DFT results

Crystal	Space group	System	Method	Result
LuCuSi	P63/mmc	-	r²SCAN	DOS within ~0.2 eV of E<sub>F</sub> 0.336 states/eV per atom
Mo1 N4 Ti1 V2	P3m1	Sb-for-Mo substitution, 1 out of 4	PBEsol	DOS within ~0.4 eV of E<sub>F</sub> 0.433 states/eV per atom
TiCu3S4	P-43m	Se substituting for S, 1 in 16	LDA	DOS within ~0.4 eV of E<sub>F</sub> 0.706 states/eV per atom
Ca1 Hf1 O8 V2	I-4m2	-	PBEsol	minimum optical phonon frequency ω<sub>min</sub> at the Γ point (imaginary modes negative) 84.85 cm^-1; mean electronic dielectric constant ε<sub>∞</sub> 4.690; n<sub>∞</sub> (orientational average) 2.166; refractive index difference n<sub>e</sub> − n<sub>o</sub> 0.226
C3 Ge2 N3 Zr8	P-3m1	neutral Ge-site vacancy, 48-atom simulation cell, with respect to the elemental phases	PBEsol	formation enthalpy 2.5 eV
Ag1 Au2 Co1 In1	P3m1	-	PBEsol+DMFT	largest long-lived d-shell local moment in the paramagnetic state 1.042 μB; max. d-shell μ<sub>inst</sub> 1.627 μB
In5GaSe6	P3m1	Pb substituting for In (site 2 of 5), 1 in 20	r2SCAN+D3(BJ)	substitution energy 1.5 eV
Ca3 Cu2 Mn2 Sb4	P-3m1	-	HSE06	DOS within ~0.4 eV of E<sub>F</sub> 0.067 states/eV per atom; largest atomic spin magnetic moment 4.374 μB
Al8 As7 Cd2 P1 S2	Pm	-	PBEsol	onset energy of strong light absorption (abs. coeff. 10/μm) 2.744 eV; R at 589 nm 31.45 %; refractive index at a wavelength of 589 nm 3.547; extinction coefficient κ (λ = 589 nm) 0.143; refractive index at a wavelength of 193 nm 1.369; extinction coefficient κ (λ = 193 nm) 2.478
Pd1 Pt1 Si2	Pmn2<sub>1</sub>	-	r2SCAN+rVV10+SOC	DOS within ~0.4 eV of E<sub>F</sub> 0.252 states/eV per atom; energy relative to the composition-weighted average of PtSi and PdSi in their Pnma forms -13.30 meV atom⁻¹
La3Cu4P4	Immm	neutral O interstitial, 33-atom cell, from the pure elements	r²SCAN	formation enthalpy -4.1 eV
C2 Hf2 Ti1	C2/m	-	PET-OMat-S (machine-learned potential)	bulk elastic modulus 172 GPa
CsPbBr3	Cmcm	-	LDA	enthalpy of formation -1.6 eV/atom
Al1 Ga1 Se4 Zn1	Imma	-	PBEsol	θ<sub>D</sub>^el 293.6 K; hole effective mass m<sub>h</sub>* harmonically averaged over directions 0.532 m₀; Γ-point frequency of the computational cell's topmost phonon branch 351.8 cm^-1
Ti4IrRh	P4/mmm	(101) surface, 11.6 Å film	r2SCAN+SOC	specific surface energy 2.5 J/m^2
Hf5 N8 Sc3	R-3m	neutral Hf-on-Sc antisite defect, 32-atom simulation cell, with respect to the elemental phases	PBEsol	formation enthalpy 0.7 eV